Calculated properties

Compound & Case & Theory & Remark & Adsorption energy of the intact molecule, negative when bound [eV] \\
\hline
amorphous WO3 slab with a surface OH density of 4.1 per nm², modeling the native oxide on tungsten & MoCl5 adsorbed on a full inhibitor layer of (dimethylamino)trimethylsilane (bound by SiMe3(NMe2) + H* → SiC3H9* + C2H7N; 2.7 per nm²), less one molecule per cell,, slab cell with a surface area of 1.46 nm² & HSE06-D3(BJ)//r²SCAN+rVV10 & not checked against measurements; one patch of a glass that a learned potential made & -1.00 \\
amorphous Al2O3 with 7.2 OH/nm² & bis(ethylbenzene)molybdenum adsorbed on a full inhibitor layer of ethanol (bound by EtOH + OH* → C2H5O* + H2O; 5.4 per nm²), slab cell with a surface area of 1.11 nm² & HSE06-D3(BJ)//r²SCAN+rVV10 & not checked against measurements; crowded by its periodic images; one patch of a glass that a learned potential made; the slab has a lower form & -0.78 \\
amorphous SiO2 with 4.1 OH/nm² & ethanol adsorbed, slab cell with a surface area of 1.45 nm² & rev-vdW-DF2//r²SCAN+rVV10 & not checked against measurements; one patch of a glass that a learned potential made; the slab has a lower form & -0.98 \\
clean TiN(100) & tetrakis(dimethylamido)hafnium adsorbed on a full inhibitor layer of trimethoxy(propyl)silane (bound by Si(nPr)(OMe)3 → SiC5H13O2* + CH3O*; 1.7 per nm²), slab cell with a surface area of 1.78 nm² & optB88-vdW//r²SCAN+rVV10 & not checked against measurements; its electronic state is in doubt & -0.87 \\
a-Si3N4 slab terminated by NH2 (4.3 nm⁻²) and NH (4.3 nm⁻²) & bis(ethylcyclopentadienyl)ruthenium adsorbed on a full inhibitor layer of benzotriazole (bound by benzotriazole + NH2* → C6H4N3* + NH3; 3.4 per nm²), slab cell with a surface area of 1.16 nm² & rev-vdW-DF2//r²SCAN+rVV10 & not checked against measurements; one patch of a glass that a learned potential made; the slab has a lower form & -0.63 \\
W (110), bare & bis(tert-butylimido)bis(dimethylamido)molybdenum adsorbed on a full inhibitor layer of butanethiol (bound by BuSH → C4H9* + S* + ½ H2; 2.7 per nm²), slab cell with a surface area of 1.48 nm² & optB88-vdW//r²SCAN+rVV10 & not checked against measurements; the inhibitors move aside, over an unknown barrier & -1.13 \\
amorphous HfO2 with 6.7 OH/nm² & tetrakis(dimethylamido)hafnium adsorbed on a full inhibitor layer of 3-hexyne (bound by hexyne + H* → C6H11*; 2.5 per nm²), less one molecule per cell,, slab cell with a surface area of 1.19 nm² & ωB97M-V//r²SCAN+rVV10 & not checked against measurements; one patch of a glass that a learned potential made & -1.19 \\
Ru (0001), bare & (cyclopentadienyl)tris(dimethylamido)hafnium adsorbed on a full inhibitor layer of 1,3-dimethylimidazol-2-ylidene (bound by IMe → C5H7N2* + ½ H2; 3.8 per nm²), less one molecule per cell,, slab cell with a surface area of 1.57 nm² & r²SCAN+rVV10 & not checked against measurements & -1.15 \\
Cu2O(100) with a bridging OH density of 5.6 nm⁻², as a model of the native oxide on Cu & H2 adsorbed on a full inhibitor layer of 3-hexyne (bound by hexyne + H* → C6H11*; 2.8 per nm²), slab cell with a surface area of 1.43 nm² & optB88-vdW//r²SCAN+rVV10 & r2SCAN+rVV10 missed its lab check on layers' densities and losses & -0.07 \\
disordered RuO2 layer on Ru(0001), with 3.8 OH per nm² (a model of ruthenium's native oxide) & tricarbonyl(trimethylenemethane)ruthenium adsorbed on a full inhibitor layer of (dimethylamino)trimethylsilane (bound by SiMe3(NMe2) + H* → SiC3H9* + C2H7N; 2.5 per nm²), less one molecule per cell,, slab cell with a surface area of 1.57 nm² & rev-vdW-DF2//r²SCAN+rVV10 & not checked against measurements; its electronic state is in doubt; one patch of a glass that a learned potential made & -0.18 \\
Mo (110), bare & imidazole adsorbed, slab cell with a surface area of 1.12 nm² & r²SCAN+rVV10 & - & -2.56 \\
Cu (111), bare & RuO4 adsorbed on a full inhibitor layer of methanesulfonic acid (bound by MeSO3H → CH3SO3* + ½ H2; 5.4 per nm²), less one molecule per cell,, slab cell with a surface area of 1.48 nm² & rev-vdW-DF2//r²SCAN+rVV10 & not checked against measurements; the inhibitors move aside, over an unknown barrier; the reference layer relaxed to a lower form & -1.23 \\
amorphous TiO2 with 4.1 OH/nm² & tetrakis(dimethylamido)titanium adsorbed, slab cell with a surface area of 1.46 nm² & HSE06-D3(BJ)//r²SCAN+rVV10 & not checked against measurements; one patch of a glass that a learned potential made & -1.93 \\
Pt (111), bare & HfCl4 adsorbed, slab cell with a surface area of 1.07 nm² & RPBE//r²SCAN+rVV10 & not checked against measurements; its electronic state is in doubt & 0.28 \\
Co (0001), bare & MoCl5 adsorbed on a full inhibitor layer of aniline (bound by aniline → C6H6N* + ½ H2; 2.0 per nm²), slab cell with a surface area of 1.47 nm² & rev-vdW-DF2//r²SCAN+rVV10 & not checked against measurements; the inhibitors move aside, over an unknown barrier & -2.99 \\